Formula	Symmetry	System	Functional	Remark	Result
MoSi₂ in contact with Si (111)	-	-	DFT-r2SCAN	-	interfacial energy σ 1.71 J m-2
Bi(0001) on Mg2SiO4(100) (olivine structure)	-	-	r²SCAN+rVV10	-	equilibrium interfacial distance d0 2.55 Å
Fm-3m RbBr(100) on I222 Ag2BaSnS4(001)	-	-	r²SCAN+rVV10	-	separation work 0.278 J m-2; shortest interatomic distance across the interface 3.22 Å; potential step due to the interface dipole -0.705 eV
Fd-3m Si(110) on Pmc21 AlGaN2(100) [wurtzite (11-20)]	-	-	r²SCAN+rVV10	-	separation work 2.62 J m-2; shortest interatomic distance across the interface 1.79 Å; potential step due to the interface dipole 0.700 eV
Ca in contact with GaP (001)	-	-	DFT-r2SCAN	-	interfacial energy σ -2.74 J m-2
Li₃Sb (111) covered by Au (111), coincidence cell 2	-	-	r²SCAN+rVV10 with HSE06 band edges	this method failed a lab check: a barrier's change between two metals on one substrate	electron Schottky barrier 1.03 eV; hole Schottky barrier -0.00175 eV
Mg₂Si (111)/RbHoO₂ (101̄4) interface	-	-	r²SCAN+rVV10	-	separation work 0.877 J m-2; shortest interatomic distance across the interface 2.03 Å; potential step due to the interface dipole 2.58 eV
RbBr (100)/Ba₂ZrS₄ (001) interface	-	-	r²SCAN+rVV10	-	separation work 0.556 J m-2; shortest interatomic distance across the interface 3.16 Å; potential step due to the interface dipole -0.761 eV
LaOCl (001)/orthorhombic CsPbBr₃ (010) stack	-	-	r²SCAN+rVV10 with HSE06 band edges	-	valence band offset Ev(film) − Ev(substrate) -2.03 eV; conduction band offset Ec(film) − Ec(substrate) 1.90 eV
SrSn (111)/BaSnF₆ (112̄0) interface, coincidence cell 3	-	-	r²SCAN+rVV10	this method failed a lab check: work of separation	separation work 0.953 J m-2
BiOI (001)/TeO₂ (100) stack	-	-	r²SCAN+rVV10 with HSE06 band edges	-	valence band offset Ev(film) − Ev(substrate) -0.388 eV; conduction band offset Ec(film) − Ec(substrate) -2.50 eV
Ag (100)/4H SiC (101̄0) interface	-	-	r²SCAN+rVV10	-	shortest interatomic distance across the interface 2.19 Å; potential step due to the interface dipole -0.847 eV
Ca₃Hf₃MgO₁₂Zr	#1	-	DFT-r2SCAN	-	density 6.45 g/cm^3; formation energy with respect to competing phases 45 meV per atom; E_coh per atom 6.90 eV per atom
NiAl (110)/Sc₂O₃ (110) interface	-	-	r²SCAN+rVV10	this method failed a lab check: work of separation	separation work 1.25 J m-2
InGaAs (18.75% In)/AlP interface (substrate: GaAs(001))	-	-	HSE06+SOC	-	conduction band offset Ec(second layer) − Ec(first layer) -0.142 eV; valence band offset Ev(first layer) − Ev(second layer) 0.994 eV; theoretical energy gap of the first layer 1.03 eV; theoretical energy gap of the second layer 1.89 eV
Ga₃Hf₂Lu₂N₃Ti₂	#36	(110) surface plane	DFT-r2SCAN	-	surface energy γ 1.88 J m-2
hexagonal BN (0001)/TeO₂ (101) stack	-	-	r²SCAN+rVV10 with HSE06 band edges	-	valence band offset Ev(film) − Ev(substrate) 0.321 eV; conduction band offset Ec(film) − Ec(substrate) 1.71 eV
SnO₂ (100)/K₂S₃ (110) interface	-	-	r²SCAN+rVV10	-	separation work 0.570 J m-2; shortest interatomic distance across the interface 2.49 Å; potential step due to the interface dipole 2.26 eV
R-3c Al2O3(01-12) on Cmc21 Si2N2O(110)	-	-	r²SCAN+rVV10	-	separation work 3.16 J m-2; shortest interatomic distance across the interface 1.68 Å; potential step due to the interface dipole -0.824 eV
Sr₂Nb₂O₇ (010)/InP (100) interface	-	-	r²SCAN+rVV10	-	separation work 0.643 J m-2; shortest interatomic distance across the interface 2.24 Å; potential step due to the interface dipole -0.643 eV
KF (100)/LaBO₃ (101) interface	-	-	r²SCAN+rVV10	-	separation work 0.749 J m-2; shortest interatomic distance across the interface 2.44 Å; potential step due to the interface dipole -1.18 eV
cubic C (100) covered by HfRu (100), coincidence cell 2	-	-	r²SCAN+rVV10 with HSE06 band edges	this method failed a lab check: a barrier's change between two metals on one substrate	electron Schottky barrier 4.68 eV; hole Schottky barrier 0.629 eV
C₂HfTi	#166	-	DFT-r2SCAN	-	average volume per atom 11.3 Å³/atom
Ta in contact with In₂AsP (110)	-	-	DFT-r2SCAN	-	interfacial energy σ -0.208 J m-2
Pm-3m Ti3AlN(100) on P4mm BaTiO3(100)	-	-	r²SCAN+rVV10	-	shortest interatomic distance across the interface 1.98 Å; potential step due to the interface dipole -0.788 eV
GaN/InGaN (37.5% In) interface (substrate: In₀.₁₂₅Ga₀.₈₇₅N(101̄0))	-	-	HSE06+SOC	this method failed a lab check: barrier for holes	valence band offset Ev(first layer) − Ev(second layer) -0.240 eV
Al₂Co₁₁La	#121	-	DFT-r2SCAN	-	maximum on-site magnetic moment 2.01 μB; magnetization 1.09 T; magnitude of the spin polarization at the Fermi level 59 %; energy gain of the FM state over the most stable alternative spin configuration 64 meV per magnetic atom
Ag (100)/Li₃Sb (100) interface	-	-	r²SCAN+rVV10	-	shortest interatomic distance across the interface 2.65 Å; potential step due to the interface dipole 2.02 eV
Os (0001)/Mo-terminated MoC (0001) interface	-	-	r²SCAN+rVV10	-	ideal work of separation (W_sep) 5.83 J m-2; adhesion work (no more than twice the surface energy of the metal) 5.83 J m-2; θc 53.2 °; equilibrium interfacial distance d0 2.27 Å
alpha-NaFeO2-type HfN₂Sr	-	-	DFT-r2SCAN	-	first-step magnesium uptake by weight of starting material 8.3 %
HfIn₂Rh₂Ru	#99	-	DFT-r2SCAN	-	average volume per atom 16.6 Å³/atom
Pnma K2SO4(001) on Fd-3m Si(110)	-	-	r²SCAN+rVV10 with HSE06 band edges	-	valence band offset Ev(film) − Ev(substrate) -4.07 eV; conduction band offset Ec(film) − Ec(substrate) 2.40 eV